Calculated properties

Mo₂B₃ (space group Imm2, #44) / r2SCAN-L / formation energy -0.35 eV/atom